{"compound": "gaseous TiEtCl", "system": "name: chloro(ethyl)titanium", "method": "ωB97M-V//ωB97X-D3(BJ)", "remark": "not checked against measurements; not a one-electron transition, so may not be a spectrum's first strong band", "ionisation energy (vertical) [eV]": 7.08}
{"compound": "bare NiSi(010) slab cut from the Pnma cell with b as its shortest edge", "system": "tricarbonyl(trimethylenemethane)ruthenium adsorbed on a full inhibitor layer of aniline (bound by aniline → C6H6N* + H*; 2.7 per nm²), surface cell area 1.13 nm²", "method": "transition-state theory on r2SCAN+rVV10", "remark": "not checked against measurements; the slab has a lower form; with estimated vibrations", "Arrhenius activation energy of molecular desorption at 250 °C [eV]": 0.69, "log10 of the prefactor of molecular desorption in s⁻¹ at 250 °C": 17.6, "log10 of the rate coefficient for molecular desorption in s⁻¹ at 150 °C": 9.3, "log10 of the rate coefficient for molecular desorption in s⁻¹ at 250 °C": 10.9, "log10 of the rate coefficient for molecular desorption in s⁻¹ at 350 °C": 12.0}
{"compound": "AlH3(N(CH3)3)* → AlH2(N(CH3)3)* + H* on Cu(111)", "method": "rev-vdW-DF2", "remark": "it probably has a faster way to split", "dTS(Al-H), breaking bond [Å]": 2.02, "absolute value of the transition-state imaginary frequency, frozen slab [cm^-1]": 267, "q_ads(TS), net Bader charge [e]": 0.39, "zero-point energy contribution to the forward activation barrier [eV]": -0.07}
{"compound": "reactant complex of the gas-phase reaction MoO2Br2 + Si(NH2)(OSiH3)3 → MoO2(NHSi(OSiH3)3)Br + HBr", "system": "singlet; second reactant: a molecular model of an amino group on oxide; surface modeled: silicon oxynitride", "method": "PBE0-D3(BJ)//ωB97X-D3(BJ)", "remark": "not checked against measurements", "enthalpy at 298 K with respect to the infinitely separated reactants [kJ mol⁻¹]": -76.9}
{"compound": "reaction CFClBr2⁺(g, rearranged) → CFClBr⁺(g) + Br(g)", "method": "ωB97M-V//ωB97X-D3(BJ)", "remark": "not checked against measurements", "D(0 K) [eV]": 0.13}
{"compound": "gaseous PtH2", "system": "name: platinum dihydride", "method": "ωB97M-V//ωB97X-D3(BJ)", "GS spin multiplicity": 1}
{"compound": "a shorted capacitor of polar (Pca21) Hf0.5Zr0.5O2 (001) between Mo(110) electrodes", "system": "8 cation planes thick, ordered alloy, bcc Mo strained to fit the film, abrupt single-domain model, polarization counted from cubic fluorite, with Ta in place of all the outermost cations and 1/2 O added for each outermost cation at its top interface", "method": "LDA on r2SCAN+rVV10 geometries", "remark": "not checked against measurements", "Δ[(φn,top + φn,bottom)/2] between polarization states (up − down) [eV]": -0.27, "energy of the up-polarized state relative to the down-polarized state [J/m^2]": -0.50}
{"compound": "Mn at the coincidence interface of Mo(110) with Si-terminated 3C-SiC(111)", "system": "one solute atom per 0.84 nm², matched at 6:5 surface cells, rotated by 19.5°, SiC strained by 2.3% and 0.2%", "method": "DFT-r2SCAN", "remark": "not checked against measurements; an idealized interface, with no sites tried inside the SiC", "solute segregation energy to the lowest-energy site from a substitutional site in bulk Mo (negative if bound) [eV]": -0.39}
{"compound": "C substituting for Si at the (131) twin boundary in C54 TiSi2", "system": "2.74 solute atoms per nm², with a the shortest axis and c the longest", "method": "PBEsol + Landauer transport", "remark": "the same calculation in r2SCAN missed its lab check on pure metals' clean boundaries; may not be converged", "increase in resistance-area product over the clean boundary [fΩ m²]": 0.050, "specific resistance (resistance × area) [fΩ m²]": 1.97, "average electron reflection coefficient [%]": 55.1, "G/A (Landauer) [×10¹⁵ S/m²]": 0.2796}
{"compound": "the gas-phase reaction InH2(SH) → InH2 + SH", "method": "a collision-limit estimate on CCSD(T)//PBE0-D3(BJ)", "remark": "not checked against measurements", "upper-limit estimate of log10(k∞ / s⁻¹) at T = 200 °C": -19.2, "upper-limit estimate of log10(k∞ / s⁻¹) at T = 300 °C": -12.9, "upper-limit estimate of log10(k∞ / s⁻¹) at T = 400 °C": -8.5}
{"compound": "amorphous In-Ga-Zn oxide (In:Ga:Zn = 3:1:2)", "system": "O atom (neighbours Ga at 1.86 Å (which has 5 O), Zn at 1.96 Å (4 O), In at 2.08 Å (6 O); 2.16 Å from the defect) at an O vacancy (charge +2; the missing O was bonded to 2 In and 1 Ga; nearest metals In at 2.2 Å, In at 2.5 Å, Ga at 3.0 Å, Ga at 3.1 Å and In at 3.3 Å)", "method": "HSE06 on r2SCAN geometries", "remark": "such values missed their lab check; a learned potential made the glass; includes a lasting rearrangement of the glass", "¹⁷O NMR quadrupolar coupling parameter C_Q [MHz]": 3.88, "EFG asymmetry parameter η": 0.43}
{"compound": "monoclinic zirconium(IV) oxide", "space_group": "P21/c, No. 14", "system": "Ca replacing Zr (CaZr), lowest-energy configuration for each charge state", "method": "DD-r2SCAN", "remark": "not checked against measurements", "relaxation volume for q = -2, EF at the VBM [Å^3]": 9.3, "relaxation volume ΔV_rel of the -2 charge state, Fermi energy at the conduction band edge [Å^3]": 8.7, "rate of change of the formation energy with equibiaxial tensile strain in (001), charge -2, Fermi level at the top of the valence band [meV/%]": -209, "dE_f/dε (uniaxial stress ∥ [100], tensile ε > 0, q = -2, EF = E_VBM) [meV/%]": -125}
{"compound": "Al/Ni-terminated NiAl(110) with one outermost Al atom replaced by P", "method": "RPBE on rescaled rev-vdW-DF2 geometries", "remark": "the same calculation in rev-vdW-DF2 missed its lab check on pure metals", "formation energy of substitutional P at the Al site relative to PH3(g) − 3/2 H2(g) and Al(s) [eV]": 0.30, "ΔE_seg (this site minus the equivalent site at 4.2 Å depth) [eV]": -1.03}
{"compound": "gas-phase reaction GaEt3 → GaEt2 + Et", "method": "ωB97M-V//PBE0-D3(BJ)", "remark": "not checked against measurements", "enthalpy of bond dissociation at 298 K [kJ mol⁻¹]": 293.1, "Gibbs free energy of reaction at 298 K and 1 bar [kJ mol⁻¹]": 236, "Gibbs free energy of reaction at 500 K and 1 bar [kJ mol⁻¹]": 196, "Gibbs free energy of reaction at 700 K and 1 bar [kJ mol⁻¹]": 157}
{"compound": "MoO2ClI → MoO2I + Cl (gas phase)", "method": "CCSD(T)//ωB97X-D3(BJ)", "remark": "not checked against measurements; some of this molecule's thresholds have a large triples correction", "bond dissociation energy at 0 K [eV]": 4.20}
{"compound": "low-density a-InGaZnO4 (ρ = 4.75 g/cm³)", "system": "O atom (bonded to 1 In, 1 Ga and 2 Zn; 3.14 Å from the defect) at an O vacancy holding two H (charge 0; as two H on metals; the missing O was bonded to 2 In and 1 Ga; nearest metals Ga at 1.9 Å, In at 2.3 Å, In at 2.3 Å, In at 3.5 Å and Zn at 4.0 Å)", "method": "DFT-r2SCAN", "remark": "not checked against measurements; a learned potential made the glass; with the core hole its sign may differ", "initial-state O 1s binding energy relative to the average for oxygen in the defect-free film [eV]": 0.01, "ΔEB(O 1s, initial state) with respect to the same site in the defect-free cell [eV]": -0.11}